Calculated properties

Calculations on Al2As2GaSb (space group Imm2) with PBEsol (remark: doubtful) yield a hole conductivity effective mass (directional harmonic mean) of 0.165 mₑ.
With optB88-vdW, we obtain for HfTiS4 (space group P-3m1) a hole conductivity effective mass (directional harmonic mean) of 0.645 mₑ.
Calculations on GeTiO3 (space group I4/m) (at 0.5 GPa) with PBE yield a hole conductivity effective mass (directional harmonic mean) of 1.104 mₑ.
Calculations on Sn2OF2 (space group C2/m) (-1.5% uniaxial strain along [001]) with rev-vdW-DF2 (remark: doubtful) yield a hole conductivity effective mass (directional harmonic mean) of 1.010 mₑ.
With optB88-vdW, we obtain for monoclinic hafnium oxide (space group P21/c) (-3% uniaxial strain along [001], other dimensions held) (remark: doubtful) a hole conductivity effective mass (directional harmonic mean) of 2.637 mₑ.
With PBE, we obtain for AsGa6N5 (space group P31m) a hole conductivity effective mass (directional harmonic mean) of 0.303 mₑ.
With PBEsol, we obtain for HfO6PbSrTi (space group Pmmm) a hole conductivity effective mass (directional harmonic mean) of 0.486 mₑ.
Calculations on HfO8Si3 (space group C2) with PBE (remark: doubtful) yield a hole conductivity effective mass (directional harmonic mean) of 2.250 mₑ.
With LDA, we obtain for O6PbSnSrTi (space group Pmm2) (-3% biaxial strain in the (001) plane) a hole conductivity effective mass (directional harmonic mean) of 0.527 mₑ and a half-trace of the in-plane stress tensor (compression negative) of -9.072 GPa.
Calculations on BaOSSr (space group P4/mmm) with PBE (remark: doubtful) yield a hole conductivity effective mass (directional harmonic mean) of 1.165 mₑ.
Calculations on AlN2Sc (space group R-3m) (+1% uniaxial strain along [11-20]) with PBEsol yield a hole conductivity effective mass (directional harmonic mean) of 0.484 mₑ, a strain energy Es of 1.206 meV per atom and an applied uniaxial stress (σ > 0 for tension) of 3.917 GPa.
With PBE, we obtain for Ge2Lu2O5 (space group P-3m1) (at 6 GPa) (remark: doubtful) a hole conductivity effective mass (directional harmonic mean) of 1.509 mₑ.
With r2SCAN+rVV10, we obtain for HfWO5 (space group I4mm) (remark: doubtful) a hole conductivity effective mass (directional harmonic mean) of 1.577 mₑ.
With LDA, we obtain for PbSe2Zn (space group P3m1) a hole conductivity effective mass (directional harmonic mean) of 0.507 mₑ.
Calculations on Cd2S5SeTe2Zn6 (space group Cmm2) (-1% biaxial strain in the (001) plane) with PBE+D3 (remark: doubtful) yield a hole conductivity effective mass (directional harmonic mean) of 0.280 mₑ.
Calculations on lithium scandate (space group P-6m2) with PBEsol (remark: doubtful) yield a hole conductivity effective mass (directional harmonic mean) of 1.568 mₑ.
With PBE, we obtain for cubic cesium antimonide (at 1.5 GPa) a hole conductivity effective mass (directional harmonic mean) of 0.565 mₑ.
Calculations on O6Si2Zr (space group C222) (on the lattice of GeSi2O6) with PW91 yield a hole conductivity effective mass (directional harmonic mean) of 2.622 mₑ.
Calculations on Na4O3Sn (space group Cc) (-1.6% biaxial strain in the (100) plane) with r2SCAN yield a hole conductivity effective mass (directional harmonic mean) of 1.977 mₑ, a strain energy Es of 1.978 meV per atom and a half-trace of the in-plane stress tensor (compression negative) of -1.254 GPa.
Calculations on CdS2Zn (space group Cm) (+5.4% shear strain between [100] and [010]) with PBE yield a hole conductivity effective mass (directional harmonic mean) of 0.403 mₑ.
With PBEsol, we obtain for potassium orthostannate (space group P-1) (-1.5% biaxial strain in the (001) plane) (remark: doubtful) a hole conductivity effective mass (directional harmonic mean) of 4.088 mₑ.
With PBEsol, we obtain for MgCdHgSe3 (space group P3m1) (remark: doubtful: the gap is so narrow that the bands may be inverted) a hole conductivity effective mass (directional harmonic mean) of 0.097 mₑ.
With PBE, we obtain for Al2N4ScY (space group Pmm2) (-2.25% biaxial strain in the (100) plane, other dimensions held) a hole conductivity effective mass (directional harmonic mean) of 0.478 mₑ, a strain energy Es of 18.44 meV per atom and a half-trace of the in-plane stress tensor (compression negative) of -12.38 GPa.
With r2SCAN, we obtain for Zn4HfSiO8 (space group I-4) (remark: doubtful) a hole conductivity effective mass (directional harmonic mean) of 3.393 mₑ.
With LAK, we obtain for Al2LaO6Y (space group P4/mmm) (remark: doubtful) a hole conductivity effective mass (directional harmonic mean) of 0.889 mₑ.
Calculations on hexagonal GaInO3 (space group P63/mmc) (+3% uniaxial strain along [0001], other dimensions held) with r2SCAN+rVV10 (remark: doubtful) yield a hole conductivity effective mass (directional harmonic mean) of 1.742 mₑ.
Calculations on CrMo3O12 (space group Pm) (-1% uniaxial strain along [010]) with rVV10 yield a hole conductivity effective mass (directional harmonic mean) of 1.813 mₑ, a strain energy Es of 0.706 meV per atom and an applied uniaxial stress (σ > 0 for tension) of -1.763 GPa.
Calculations on GeS2Sn (space group Pmn21) with LDA yield a hole conductivity effective mass (directional harmonic mean) of 0.302 mₑ.
With PBE, we obtain for NbO6Pb2Sb (space group Amm2) (+0.8% biaxial strain in the (001) plane) a hole conductivity effective mass (directional harmonic mean) of 0.919 mₑ.
With r2SCAN+D3(BJ), we obtain for ClPSi (space group P1) (+1.6% uniaxial strain along [001]) a hole conductivity effective mass (directional harmonic mean) of 0.413 mₑ, a strain energy Es of 1.569 meV per atom and an applied uniaxial stress (σ > 0 for tension) of 1.372 GPa.
With rSCAN, we obtain for cesium thallium trichloride (space group Fm-3m) (+2% uniaxial strain along [110]) (remark: doubtful) a hole conductivity effective mass (directional harmonic mean) of 0.608 mₑ.
With LDA, we obtain for Pb2ZrTiO6 (space group Pmm2) (+1.2% biaxial strain in the (010) plane) a hole conductivity effective mass (directional harmonic mean) of 0.480 mₑ, a strain energy Es of 2.511 meV per atom and a half-trace of the in-plane stress tensor (compression negative) of 2.429 GPa.